DFT results

1. spinel CdSc2S4: r²SCAN with the gap of HSE06, with independent particles imaginary refractive index k of the film at 532 nm 0.05, refractive index n of the film at 532 nm 2.72
2. K6Ti2O7 (space group P21/c): r²SCAN with the gap of HSE06, with independent particles imaginary refractive index k of the film at 532 nm 0.00, refractive index n of the film at 532 nm 1.71
3. ordered In0.75Al0.25N (space group Cm): r²SCAN with the gap of HSE06, with independent particles imaginary refractive index k of the film at 532 nm 0.34, refractive index n of the film at 532 nm 2.53
4. bismuth tungstate (space group Aea2): r²SCAN with the gap of HSE06, with independent particles imaginary refractive index k of the film at 532 nm 0.00, refractive index n of the film at 532 nm 2.40
5. Ba4InSbO8 (space group Cmmm): r²SCAN with the gap of HSE06, with independent particles imaginary refractive index k of the film at 532 nm 0.00, refractive index n of the film at 532 nm 1.99
6. Ba3Sb2O (space group Pbam): r²SCAN with the gap of HSE06, with independent particles imaginary refractive index k of the film at 532 nm 0.35, refractive index n of the film at 532 nm 3.16
7. Sr2Bi4Ti5O18 (space group P1): r²SCAN with the gap of HSE06, with independent particles imaginary refractive index k of the film at 532 nm 0.00, refractive index n of the film at 532 nm 2.35
8. MgTeO4 (space group P21/c): r²SCAN with the gap of HSE06, with independent particles imaginary refractive index k of the film at 532 nm 0.00, refractive index n of the film at 532 nm 1.91
9. γ-tellurium dioxide: r²SCAN with the gap of HSE06, with independent particles imaginary refractive index k of the film at 532 nm 0.00, refractive index n of the film at 532 nm 2.14
10. ordered SrZr0.75Ti0.25O3 (space group P4/mmm): r²SCAN with the gap of HSE06, with independent particles imaginary refractive index k of the film at 532 nm 0.00, refractive index n of the film at 532 nm 2.08
11. Ba4Hf3TiO12 (space group P4/mmm): r²SCAN with the gap of HSE06, with independent particles imaginary refractive index k of the film at 532 nm 0.00, refractive index n of the film at 532 nm 2.14
12. ordered In0.25Al0.75N (space group Cm): r²SCAN with the gap of HSE06, with independent particles imaginary refractive index k of the film at 532 nm 0.00, refractive index n of the film at 532 nm 2.19